the reaction CH3C(CH)CHC(C)CH2* + O* → CH3C(C)CHC(C)CH2* + OH* on Ru(10-15) was studied in r2SCAN+rVV10//rev-vdW-DF2 (remark: the same calculation in rev-vdW-DF2 missed its lab check; a much lower path may exist), where its activation energy E$_{a}$ (reference: reactants adsorbed separately) equals 2.01 eV.
Mo(acac)2* + H* → Mo(acac)* + Hacac* on Mo(321) (Hacac: acetylacetone (enol), acac: acetylacetonate) was studied in rev-vdW-DF2 (remark: this method missed its lab check; a much lower path may exist; DFT didn't follow the whole path), where its activation energy E$_{a}$ (reference: reactants adsorbed separately) equals 2.54 eV.
Within r2SCAN+rVV10//rev-vdW-DF2, the elementary step CCHCHCHCHC* + O* → CCHCHCHCC* + OH* on Ir(111) (remark: the same calculation in rev-vdW-DF2 missed its lab check) is found to have an activation energy E$_{a}$ (reference: reactants adsorbed separately) of 2.01 eV.
TiF$_{4}$(ads) + AlH$_{2}$(ads) → AlH$_{2}$F(ads) + TiF$_{3}$(ads) on Al-terminated γ-TiAl(110) was studied in rev-vdW-DF2 (remark: this method missed its lab check), where its activation energy E$_{a}$ (reference: reactants adsorbed separately) equals 0.65 eV.
Within RPBE//rev-vdW-DF2, the conversion of hexafluoroacetylacetonate and N$_{2}$H$_{4}$ to hexafluoroacetylacetone (enol) and NH$_{2}$NH on rhodium (111) (all species adsorbed) (Hhfac: hexafluoroacetylacetone (enol), hfac: hexafluoroacetylacetonate) (remark: the saddle has no imaginary mode on a rigid slab; a lower minimum lies just before the saddle; the top lies below the separated reactants or products) is found to have an activation energy E$_{a}$ (reference: reactants adsorbed separately) of -0.01 eV.
the reaction CH3CH* + O* → CH2CH* + OH* on Cu(111) was studied in r2SCAN+rVV10//rev-vdW-DF2 (remark: the same calculation in rev-vdW-DF2 missed its lab check), where its activation energy E$_{a}$ (reference: reactants adsorbed separately) equals 0.75 eV.
the elementary step CH$_{2}$CHC(O)CHCCHC* + O* → CHCHC(O)CHCCHC* + OH* on Ni(111) was studied in RPBE//rev-vdW-DF2, where its activation energy E$_{a}$ (reference: reactants adsorbed separately) equals 1.58 eV.